Calculated properties

formula, space group, system, functional, remark, result
BiPtSe, "P2_13, No. 198", DFT-r2SCAN optimised crystal structure, r2SCAN + Boltzmann transport with a constant mean free path, not checked against measurements, "relative resistivity change in a transverse magnetic field (orbital effect, averaged over three axes, B times mean free path of 100 T nm) 1.4 %; relative resistivity change in a transverse magnetic field (orbital effect, averaged over three axes, B times mean free path of 1000 T nm) 50 %; orbital Δρ_∥/ρ_0 averaged over three axes at Bℓ = 100 T·nm 0.70 %; orbital Δρ_∥/ρ_0 averaged over three axes at Bℓ = 1000 T·nm 24 %"
amorphous InGaZnO4, -, "Ga atom (bonded to 4 O; 3.11 Å from the defect) at interstitial H (charge -1; as H on metal; nearest metals Ga at 1.6 Å, Zn at 1.8 Å, Zn at 2.9 Å, Ga at 3.1 Å and Zn at 3.5 Å)", r²SCAN, "not checked against measurements; a learned potential made the glass; usually not the lowest form at this charge; includes a lasting rearrangement of the glass; without the cell's charged background, about 0.2 eV higher per unit of positive charge; with the core hole its sign may differ", "Ga 1s binding energy shift in the initial-state approximation, relative to the Ga mean in the pristine film -0.29 eV; Ga 1s binding energy shift in the initial-state approximation, relative to the same atom without the defect -0.20 eV"